* oxygen vacancy near the a-SiO2/a-InGaZnO4 interface (model 2), 2.3 Å from interface 1 in a-InGaZnO4, coordinated by 1 Ga, 1 In and 1 Zn: HISS (remark: one site in one model; one charge is only metastable; the glass itself may hold the carrier; the defect moves or rebonds away from this site; includes a wider rearrangement of the stack; not converged with the cell's size; an unsure charge correction; a lower structure may be missing; the same calculation in HSE06 missed its lab check) +2/0 trap level above the valence band edge of amorphous InGaZnO4 3.95 eV
* interstitial O near the interface of amorphous Al2O3 on amorphous InGaZnO4, 1.5 Å into the amorphous InGaZnO4 from interface 1, bonded to 1 O at charge +2, bonded to 1 Al + 1 Ga at charge -2: HISS (remark: one site in one model; includes a wider rearrangement of the stack; not converged with the cell's size; the same calculation in HSE06 missed its lab check) +2/+1 trap level above the valence band edge of amorphous InGaZnO4 1.26 eV